First-principles data

With r²SCAN, we obtain for Na<sub>3</sub>Cu<sub>2</sub>IrO<sub>6</sub> [C2/m] a hole effective mass along the b axis of 1.2 m0 and an effective mass of holes in the a direction of 1.3 m0.

Calculations on SrSbS3 [C2/m] with HSE yield a calculated VBM–CBM gap of 0.93 eV.

Calculations on Cu<sub>2</sub>MgBr<sub>4</sub> [I-42m] with HSE yield a calculated VBM–CBM gap of 3.18 eV.

Calculations on the Mössbauer signal from 193Ir nuclei in Hf<sub>2</sub>MnIr [P4/mmm] with r²SCAN yield an isomer shift (IS) at the Ir site relative to Ir metal of 1.21 mm/s.

With r²SCAN, we obtain for K<sub>4</sub>IrO<sub>5</sub> [I4] a cell volume per atom of 17.4 Å^3/atom.

With r²SCAN, we obtain for Ti<sub>7</sub>Nb<sub>3</sub> [Immm] a formation enthalpy of 0.07 eV/atom.

Calculations on CsCuZrS<sub>3</sub> [Cmcm] with r²SCAN yield a cell volume per atom of 24.1 Å^3/atom.

Calculations on Li<sub>8</sub>FeO<sub>6</sub> [P-1] with r²SCAN+U yield a shortest Li–O distance of 1.85 Å and a shortest Fe–O distance of 1.90 Å.

With r²SCAN, we obtain for La<sub>2</sub>PdCu [P2<sub>1</sub>/m] a shortest Pd–Cu distance of 2.86 Å and a shortest La–Cu distance of 3.05 Å.

With r²SCAN+U, we obtain for K<sub>4</sub>Cu<sub>3</sub>CdF<sub>12</sub> [Im-3m] a number of electrons in occupied 2p states per F atom of 5.8 and an occupied F 2p band centre relative to the VBM of -3.87 eV.

Calculations on Rb<sub>2</sub>VOF<sub>5</sub> [I4mm] with r²SCAN yield a V NQCC (absolute value) of 11.5 MHz, a highest zero-field quadrupole resonance frequency of the V nuclei of 2.45 MHz, an electric field gradient V<sub>zz</sub> at O of -3.70 ×10²¹ V/m², an EFG asymmetry (O) of 0.00, an O NQCC (absolute value) of 2.29 MHz and a highest zero-field quadrupole resonance frequency of the O nuclei of 0.688 MHz.

With r²SCAN, we obtain for Ti<sub>2</sub>Ta<sub>3</sub>Si<sub>4</sub> [P2<sub>1</sub>/c] a calculated VBM–CBM gap of 0.00 eV.